Simulation summary

oxygen vacancy near the a-Hf0.5Zr0.5O2/a-SiO2 interface, 0.3 Å into the amorphous Hf0.5Zr0.5O2 from interface 1, total charge 0, reaction: the O vacancy + H2 → 2 H on its cations by r2SCAN + harmonic transition-state theory (remark: one path at one site in one model; the H2 is bound to the site; only H's modes are counted; no tunnelling; not checked against measurements) => deuterium kinetic isotope effect (kH/kD) for the backward reaction at 125 °C 2.0, deuterium kinetic isotope effect (kH/kD) for the backward reaction at 400 °C 1.6